First-principles data

| formula | space group | system | method | result |
|---|---|---|---|---|
| Fe2Pd4CuPt | Cmmm | - | r2SCAN meta-GGA | lowest zone-centre optic mode frequency (negative when imaginary) 41.28 cm^-1 |
| CaZnO2 | Cmcm | - | rigid-ion Morse (force field) | lowest zone-centre optic mode frequency (negative when imaginary) -73.02 cm^-1 |
| InGaAl4P2As4 | Cm | +3% biaxial strain in the (100) plane | r2SCAN meta-GGA | lowest zone-centre optic mode frequency (negative when imaginary) 73.40 cm^-1; one-third of the trace of the high-frequency dielectric tensor 9.079; polarization-averaged long-wavelength refractive index 3.013 |
| ordered ZnSe0.25Te0.75 | Pmm2 | - | GGA-PBEsol | lowest zone-centre optic mode frequency (negative when imaginary) 48.71 cm^-1 |
| InSiTe3 | P-31m | - | HSE06+D3 | lowest zone-centre optic mode frequency (negative when imaginary) 33.03 cm^-1 |
| Zr3TaC | Pm-3m | on the lattice of Ti3TaC | HISS | lowest zone-centre optic mode frequency (negative when imaginary) 185.0 cm^-1 |
| NaYIn2Br6 | R3 | +1.8% shear strain between [0001] and [11-20] | GGA-PBEsol | lowest zone-centre optic mode frequency (negative when imaginary) 38.68 cm^-1; one-third of the trace of the high-frequency dielectric tensor 4.108; polarization-averaged long-wavelength refractive index 2.027 |
| Ni4N | Pm-3m | -1.6% biaxial strain in the (001) plane | PET-OMat-S (machine-learned potential) | lowest zone-centre optic mode frequency (negative when imaginary) 98.14 cm^-1 |
| niobium germanium carbide MAX phase | P63/mmc | - | r2SCAN meta-GGA | lowest zone-centre optic mode frequency (negative when imaginary) 104.3 cm^-1 |
| NiSi2P3 | Imm2 | +1% uniaxial strain along [100] | GGA-PBEsol | lowest zone-centre optic mode frequency (negative when imaginary) 130.3 cm^-1 |
| Ta3Mo | Immm | on the lattice of Zr3Mo | r2SCAN meta-GGA | lowest zone-centre optic mode frequency (negative when imaginary) 84.59 cm^-1 |
| KAlSiO4 | I-4 | - | HSE06 hybrid DFT | lowest zone-centre optic mode frequency (negative when imaginary) 78.02 cm^-1 |